V5SiB2 (I4/mcm), r2SCAN structure / PBEsol + Boltzmann transport with a constant relaxation time (remark: the same calculation in r2SCAN missed its lab check on Hall coefficients for a constant mean free path) / weak-field ordinary Hall coefficient at 295 K with the magnetic field along the a axis: 3.88 ×10⁻¹⁰ m³/C / ordinary Hall coefficient R$_{0}$ in the low-field limit (T = 295 K, H ∥ c, negative for electrons): 6.84 ×10⁻¹⁰ m³/C / ordinary R$_{H}$ at 295 K (low-field limit, directional average, negative if electron-like): 4.87 ×10⁻¹⁰ m³/C
hexagonal Lu$_{2}$Ni$_{12}$P$_{7}$ (P$\bar{6}$), r2SCAN-relaxed structure / HSE06 + Boltzmann transport with a constant relaxation time (remark: the same calculation in r2SCAN missed its lab check on Hall coefficients for a constant mean free path; a component's sign depends on the scattering that is assumed; so anisotropic that a polycrystal's value can lie far from the mean) / weak-field ordinary Hall coefficient at 295 K with the magnetic field along the a axis: 1.82 ×10⁻¹⁰ m³/C / ordinary Hall coefficient R$_{0}$ in the low-field limit (T = 295 K, H ∥ c, negative for electrons): -1.87 ×10⁻¹⁰ m³/C / ordinary R$_{H}$ at 295 K (low-field limit, directional average, negative if electron-like): 0.592 ×10⁻¹⁰ m³/C
tetragonal Mg$_{2}$Ir$_{5}$B$_{2}$As (P4/mbm), r2SCAN-relaxed structure / PBEsol + Boltzmann transport with a constant relaxation time (remark: the same calculation in r2SCAN missed its lab check on Hall coefficients for a constant mean free path; may not be converged; so anisotropic that a polycrystal's value can lie far from the mean) / weak-field ordinary Hall coefficient at 295 K with the magnetic field along the a axis: 0.918 ×10⁻¹⁰ m³/C / ordinary Hall coefficient R$_{0}$ in the low-field limit (T = 295 K, H ∥ c, negative for electrons): -4.88 ×10⁻¹⁰ m³/C / ordinary R$_{H}$ at 295 K (low-field limit, directional average, negative if electron-like): -1.01 ×10⁻¹⁰ m³/C
LuPt2B (P6222), r2SCAN structure / HSE06 + Boltzmann transport with a constant relaxation time (remark: the same calculation in r2SCAN missed its lab check on Hall coefficients for a constant mean free path; the mean Hall coefficient's sign depends on the scattering that is assumed) / weak-field ordinary Hall coefficient at 295 K with the magnetic field along the a axis: -9.08 ×10⁻¹⁰ m³/C / ordinary Hall coefficient R$_{0}$ in the low-field limit (T = 295 K, H ∥ c, negative for electrons): 10.9 ×10⁻¹⁰ m³/C / ordinary R$_{H}$ at 295 K (low-field limit, directional average, negative if electron-like): -2.41 ×10⁻¹⁰ m³/C
orthorhombic Y$_{2}$Ir$_{3}$Si$_{5}$ (Ibam), crystal structure from r2SCAN, cell edges c, a, b in order of increasing length / PBEsol + Boltzmann transport with a constant relaxation time (remark: the same calculation in r2SCAN missed its lab check on Hall coefficients for a constant mean free path) / weak-field ordinary Hall coefficient at 295 K with the magnetic field along the a axis: 5.78 ×10⁻¹⁰ m³/C / ordinary R$_{H}$ (B ∥ b, B → 0, 295 K): -4.21 ×10⁻¹⁰ m³/C / ordinary Hall coefficient R$_{0}$ in the low-field limit (T = 295 K, H ∥ c, negative for electrons): 9.10 ×10⁻¹⁰ m³/C / ordinary R$_{H}$ at 295 K (low-field limit, directional average, negative if electron-like): 3.55 ×10⁻¹⁰ m³/C
rammelsbergite (NiAs$_{2}$), crystal structure from r2SCAN, cell edges c, a, b in order of increasing length / PBEsol + Boltzmann transport with a constant mean free path (remark: the same calculation in r2SCAN missed its lab check; the mean Hall coefficient's sign depends on the scattering that is assumed) / weak-field ordinary Hall coefficient at 295 K with the magnetic field along the a axis: 0.015 ×10⁻¹⁰ m³/C / ordinary R$_{H}$ (B ∥ b, B → 0, 295 K): -0.611 ×10⁻¹⁰ m³/C / ordinary Hall coefficient R$_{0}$ in the low-field limit (T = 295 K, H ∥ c, negative for electrons): -1.99 ×10⁻¹⁰ m³/C / ordinary R$_{H}$ at 295 K (low-field limit, directional average, negative if electron-like): -0.860 ×10⁻¹⁰ m³/C
triclinic Cu$_{2}$Mo$_{3}$Se$_{4}$ (P$\bar{1}$), r2SCAN-relaxed structure, a < b < c / r2SCAN + Boltzmann transport with a constant relaxation time (remark: this method missed its lab check on Hall coefficients for a constant mean free path; the mean Hall coefficient's sign depends on the scattering that is assumed; so anisotropic that a polycrystal's value can lie far from the mean) / ordinary R$_{H}$ at 295 K (low-field limit, directional average, negative if electron-like): -15.9 ×10⁻¹⁰ m³/C
Y3AlC (Pm-3m), r2SCAN structure / HSE06 + Boltzmann transport with a constant relaxation time (remark: the same calculation in r2SCAN missed its lab check on Hall coefficients for a constant mean free path; its Fermi surface is small, so slight doping could change this greatly) / low-field Hall coefficient R$_{0}$ at T = 295 K: -202 ×10⁻¹⁰ m³/C